Ta6Au7C4 in R3m
functional: r²SCAN
formation energy: -0.41 eV per atom

rock-salt PbTe in Fm-3m
functional: r²SCAN
formation energy: -0.50 eV per atom
experiment: formation enthalpy = -73.2 kJ/mol (B1, 298 K)